| Compound | Symmetry | Case | Theory | Remark | Result |
|---|---|---|---|---|---|
| MnNb2Si2 | P4/mbm, no. 127 | substitutional Ge impurity at the Si site, 1 in every 12 substituted | DFT (PBEsol) | not the ground state | substitution energy 0.67 eV |
| Mg2Pt4Pd2B | I4/mmm | - | PET-OMAD-S (machine-learned potential) | - | formation energy -0.66 eV/atom |